formula, space group, case, method, result
Cd2Zn2S3Se, Amm2, "neutral Se vacancy (V_{Se}), 32-atom cell", PBEsol, computed largest gap near E_F 1.317 eV; computed E_LUMO − E_HOMO 1.317 eV
HfZr6Ti5Fe2Se4, Cm, -, r2SCAN+rVV10, average volume per atom 18 Å³ per atom